* ScCoGe (Pnma): r²SCAN mean phonon frequency 198 cm-1, Debye temperature of the mean phonon frequency 380 K, widest phonon gap 0 cm-1, zero point energy 36.8 meV/atom, isochoric specific heat at 298 K 0.391 J/(g K)
* DyPtSb (F-43m): r²SCAN vibrational free energy (50 K) 21 meV/atom, vibrational free energy (100 K) 15 meV/atom, vibrational free energy (200 K) -11 meV/atom, vibrational free energy (298 K) -48 meV/atom, vibrational free energy (600 K) -207 meV/atom, vibrational free energy (1000 K) -477 meV/atom